Calculated properties

formula; space group; system; functional; remark; result
monoclinic ZrO₂; -; N_O-Y_Zr pair, charge -1, spin 1/2, on the O site with 4 Zr at a mean 2.21 Å, about C1 symmetry, nucleus: Zr with 6 O at 2.07 to 2.25 Å and 1 N at 2.25 Å, 2.25 Å from the atom with the most spin; PBEsol on HSE06 geometries; this charge is never the stable one; spin density integrated over the atom's Voronoi cell -0.007 electrons
hexagonal La2O3; P-3m1; Hf on La's site next to interstitial O, charge +2, spin 1/2, about C1 symmetry, nucleus: La with 7 O at 2.32 to 2.73 Å, 2.65 Å from the atom with the most spin; r2SCAN on HSE06 geometries; -; spin density integrated over the atom's Voronoi cell 0.009 electrons
cubic GaAs; -; Os_Ga defect, charge 0, spin 1/2, about C3v symmetry, nucleus: Ga with 4 As at 2.45 Å, 7.96 Å from the atom with the most spin, mean of 3 alike; DD-PBE0 on HSE06 geometries; sensitive to the k-mesh; spin density integrated over the atom's Voronoi cell 0.006 electrons
beta-Si3N4; P63/m; Ir on Si's site, charge 0, spin 1/2, about Cs symmetry, nucleus: Ir with 5 N at 1.86 to 2.49 Å, part of the defect and with the most spin; r2SCAN on HSE06 geometries; -; spin density integrated over the atom's Voronoi cell 0.544 electrons
ordered Hf₀.₅Zr₀.₅O₂; #7; W_Hf defect, polar orthorhombic phase, Hf and Zr in alternate (001) planes, charge -1, spin 3/2, about C1 symmetry, nucleus: W with 6 O at 2.06 to 2.21 Å, part of the defect and with the most spin; DD-PBE0 on HSE06 geometries; -; spin density integrated over the atom's Voronoi cell 2.175 electrons
zinc blende Si₀.₅Ge₀.₅; #216; Ag_Si defect, an ordered alloy, charge 0, spin 1/2, about Cs symmetry, nucleus: Ge with 3 Si at 2.36 to 2.38 Å and 1 Ag at 2.47 Å, 4.09 Å from the atom with the most spin; PBEsol on HSE06 geometries; "not the lowest state that a search found; not HSE06's ground state; may be spin-contaminated; sensitive to the k-mesh"; spin density integrated over the atom's Voronoi cell 0.055 electrons
4H-SiC; -; B_Si-S_C pair, 4H polytype, charge 0, spin 1/2, on the hexagonal site of C and the hexagonal site of Si, about Cs symmetry, nucleus: Si with 4 C at 1.88 to 1.90 Å, 2.83 Å from the atom with the most spin; HSE06; "the cell is far too small for this state; sensitive to the k-mesh"; "spin density integrated over the atom's Voronoi cell 0.046 electrons; local p-channel spin population (PAW-sphere projection) 0.005 electrons; integrated d spin density inside the atomic PAW sphere 0.009 electrons"
C; #227; Pt_C defect, charge -2, spin 1, about C3v symmetry, nucleus: C with 3 C at 1.47 to 1.50 Å and 1 Pt at 1.89 Å, 1.89 Å from the atom with the most spin, mean of 3 alike; r2SCAN on HSE06 geometries; the ground state is unsure; spin density integrated over the atom's Voronoi cell 0.230 electrons
ZrSiO4; I41/amd; Al on Si's site next to Y on Zr's site, charge -1, spin 1/2, about Cs symmetry, nucleus: Si with 4 O at 1.61 to 1.63 Å, 4.02 Å from the atom with the most spin; r2SCAN on HSE06 geometries; -; spin density integrated over the atom's Voronoi cell 0.000 electrons
zircon-type HfSiO₄; -; Sb_Hf defect, charge 0, spin 1/2, about D2d symmetry, nucleus: Si with 4 O at 1.62 Å, 3.01 Å from the atom with the most spin, mean of 2 alike; r2SCAN on HSE06 geometries; this charge is never the stable one; spin density integrated over the atom's Voronoi cell 0.004 electrons
tetragonal SrTiO₃; #140; Ni_Ti defect, charge -2, spin 1, about C4h symmetry, nucleus: Ni with 6 O at 2.04 Å, part of the defect and with the most spin; PBEsol on HSE06 geometries; some of the distortion may be the host's own; spin density integrated over the atom's Voronoi cell 1.552 electrons
Si2N2O; Cmc21; Ni on Si's site, charge 0, spin 2, about C1 symmetry, nucleus: Ni with 1 O at 1.77 Å and 3 N at 1.84 to 1.90 Å, part of the defect and with the most spin; r2SCAN on HSE06 geometries; -; spin density integrated over the atom's Voronoi cell 1.965 electrons